Calculated properties

PBEsol+DMFT run on rhombohedral La1 Ni1 O3 [R-3c, rhombohedral], Ca at the Ni position, 1 in 8 finished: largest lasting moment of a d shell in the paramagnet = 1.565 μB, largest instantaneous moment of a d shell = 1.726 μB
PBEsol+DMFT run on tetragonal In3 La1 Sc2 [P4/mmm, tetragonal], Mn at the Sc position, 1 in 8 finished: largest lasting moment of a d shell in the paramagnet = 3.640 μB, largest instantaneous moment of a d shell = 3.754 μB
PBEsol+DMFT run on SrCrNiP2 [I-4m2], (100) surface, 11.4 Å film finished: largest lasting moment of a d shell in the paramagnet = 3.290 μB, largest instantaneous moment of a d shell = 3.541 μB
PBEsol+DMFT run on Ca2MnPd9 [P4/mmm] finished: largest lasting moment of a d shell in the paramagnet = 4.128 μB, largest instantaneous moment of a d shell = 4.200 μB
PBEsol+DMFT run on rhombohedral BiFeO3 [R3c], Te substituting for Bi, 1 in 6 finished: largest lasting moment of a d shell in the paramagnet = 4.740 μB, largest instantaneous moment of a d shell = 4.765 μB
PBEsol+DMFT run on tetragonal Ir1 La2 O2 P2 Ru1 [P-4m2, tetragonal], neutral Ir vacancy, 32-atom cell finished: largest lasting moment of a d shell in the paramagnet = 0.039 μB, largest instantaneous moment of a d shell = 1.444 μB
PBEsol+DMFT run on tetragonal Ca1 N1 Rh1 [P4/mmm, tetragonal] finished: largest lasting moment of a d shell in the paramagnet = 0.076 μB, largest instantaneous moment of a d shell = 1.228 μB, mass enhancement of the quasiparticles = 1.110
PBEsol+DMFT run on trigonal Fe2 Te1 [P-3m1, trigonal] finished: largest lasting moment of a d shell in the paramagnet = 2.117 μB, largest instantaneous moment of a d shell = 2.494 μB